Calculated properties

We ran DD-PBE0 on HSE06 geometries on Hg on Ge's site in rutile GeO2 (P42/mnm) (charge 0, spin 1, about D2h symmetry, nucleus: Ge with 6 O at 1.84 to 1.91 Å, 3.49 Å from the atom with the most spin, mean of 4 alike) and found that its nuclear quadrupole coupling constant C$_Q$ of ⁷³Ge is 25.8 MHz and its site spin magnetisation (Voronoi-cell integration) is 0.001 electrons.